DFT results

Crystal; Symmetry; Case; Method; Remark; Energy of formation [eV]
Ga₂AlN₃; Pm, monoclinic; neutral N vacancy (site 3 of 6), 24 atoms per supercell, pure elements as reference; r²SCAN; -; 4.26
TiPt2S3Se3; Cm; neutral S vacancy (site 1 of 3), 27-atom cell, from the pure elements; DFT-LDA; doubtful: it includes the strain energy of another functional's geometry; 1.79
Fe₄PtPd₃; Pmma, orthorhombic; neutral Pd-on-Pt antisite, 32 atoms per supercell, pure elements as reference; r²SCAN; doubtful: it includes the strain energy of another functional's geometry; 0.44
LaPtAlSi2; I4mm; neutral La vacancy, 45-atom cell, from the pure elements; r2SCAN-L; doubtful: it includes the strain energy of another functional's geometry; 3.91